First-principles data

## monoclinic (P21/c) Hf0.25Zr0.75O2 with Ge on 6.25% of the cation sites, stress-free, one quasi-random Zr23Hf7Ge2O64 cell
PBEsol results
remark: not checked against measurements
energy relative to the polar o-phase (Pca2_1): -48.4 meV per formula unit

## non-polar orthorhombic (Pbcn) HfO2 with Al on 6.25% of the cation sites and compensating vacancies on 1.56% of the O sites, with the dopants filling adjacent cation planes in turn, normal to the polar phase's b axis, variable-cell relaxation to zero stress, Hf30Al2O63 supercell
r2SCAN results
remark: not checked against measurements
energy relative to the polar o-phase (Pca2_1): 8.9 meV per formula unit

## tetragonal polymorph of HfO2 (P42/nmc) with 3.12% of its cation sites taken by Lu and 3.12% by Ta, fully relaxed Hf30LuTaO64 supercell, one special quasi-random structure
r2SCAN+rVV10 results
remark: this method missed its lab check
energy relative to the polar o-phase (Pca2_1): 75.4 meV per formula unit

## Ca-substituted m-phase Hf0.5Zr0.5O2 (P21/c) with a Ca cation fraction of 6.25% and a compensating O-vacancy fraction of 3.12%, fully relaxed Hf15Zr15Ca2O62 supercell, one special quasi-random structure
HSE06 on r2SCAN+rVV10 geometries results
remark: not checked against measurements
energy relative to the polar o-phase (Pca2_1): -53.0 meV per formula unit

## monoclinic (P21/c) HfO2 with Gd on 12.5% of the cation sites and Ta on 12.5% of the cation sites, stress-free, one quasi-random Hf24Gd4Ta4O64 cell
r2SCAN+rVV10 results
remark: not checked against measurements
energy relative to the polar o-phase (Pca2_1): -19.0 meV per formula unit

## tetragonal polymorph of Hf0.5Zr0.5O2 (P42/nmc) with 3.12% of its cation sites taken by Gd and 3.12% by Ta, fully relaxed Hf15Zr15GdTaO64 supercell, one special quasi-random structure
PBEsol results
remark: the same calculation in r2SCAN+rVV10 missed its lab check
energy relative to the polar o-phase (Pca2_1): 45.2 meV per formula unit

## Sr-substituted Pbca Hf0.5Zr0.5O2 (antipolar orthorhombic), Sr/(all cations) = 6.25%, compensating O vacancy site fraction = 3.12%, fully relaxed Hf15Zr15Sr2O62 supercell, one special quasi-random structure
LDA results
remark: not checked against measurements
energy relative to the polar o-phase (Pca2_1): -20.6 meV per formula unit

## antipolar orthorhombic (Pbca) Hf0.5Zr0.5O2 with La on 6.25% of the cation sites, Al on 6.25% of the cation sites and compensating vacancies on 3.12% of the O sites, stress-free, one quasi-random Hf14Zr14La2Al2O62 cell
LDA results
remark: not checked against measurements; the polar phase is strongly distorted
energy relative to the polar o-phase (Pca2_1): -8.2 meV per formula unit

## P21/c Hf0.5Zr0.5O2 with 6.25% of the cations replaced by Al and 6.25% by Ta, fully relaxed Hf14Zr14Al2Ta2O64 supercell, one special quasi-random structure
r2SCAN results
remark: not checked against measurements
energy relative to the polar o-phase (Pca2_1): -54.3 meV per formula unit

## centrosymmetric orthorhombic (Pbcn) HfO2 with Ti dopants on 6.25% of the metal sites, fully relaxed Hf30Ti2O64 supercell, one special quasi-random structure
LDA results
remark: not checked against measurements
energy relative to the polar o-phase (Pca2_1): 102.2 meV per formula unit

## monoclinic (P21/c) HfO2 where Ta occupies 12.5% of the cation sites and N occupies 6.25% of the anion sites, fully relaxed Hf28Ta4O60N4 supercell, one special quasi-random structure
r2SCAN+rVV10 results
remark: not checked against measurements
energy relative to the polar o-phase (Pca2_1): -59.3 meV per formula unit

## antipolar Pbca phase of Hf0.5Zr0.5O2 with 6.25% of the cations replaced by Gd, another 3.12% by Si and 1.56% of the O atoms removed for charge compensation, fully relaxed Zr15Hf14Gd2SiO63 supercell, one special quasi-random structure
r2SCAN+rVV10 results
remark: not checked against measurements
energy relative to the polar o-phase (Pca2_1): -4.7 meV per formula unit

## Y-substituted Pbca Hf0.5Zr0.5O2 (6.25% of cation sites) carrying both compensating (1.56%) and uncompensated (3.12%) vacancies on the O sublattice, fully relaxed Hf15Zr15Y2O61 supercell, one special quasi-random structure
r2SCAN results
remark: not checked against measurements
energy relative to the polar o-phase (Pca2_1): -9.0 meV per formula unit

## Mn-substituted Pbca Hf0.5Zr0.5O2 (antipolar orthorhombic), Mn/(all cations) = 3.12%, compensating O vacancy site fraction = 1.56%, fully relaxed Zr16Hf15MnO63 supercell, one special quasi-random structure
LDA results
remark: not checked against measurements
energy relative to the polar o-phase (Pca2_1): -12.3 meV per formula unit

## non-polar orthorhombic (Pbcn) HfO2 with Si on 6.25% of the cation sites, with the dopants filling adjacent cation planes in turn, normal to the polar phase's b axis, variable-cell relaxation to zero stress, Hf30Si2O64 supercell
r2SCAN results
remark: not checked against measurements
energy relative to the polar o-phase (Pca2_1): 27.5 meV per formula unit

## Hf0.5Zr0.5O2, tetragonal, S.G. P42/nmc, N on 9.38% of anion sites, compensating O vacancies on 4.69% of O sites, fully relaxed Hf16Zr16O55N6 supercell, one special quasi-random structure
r2SCAN+rVV10 results
remark: this method missed its lab check; a more distorted form of the stress-free polar phase is lower
energy relative to the polar o-phase (Pca2_1): -51.6 meV per formula unit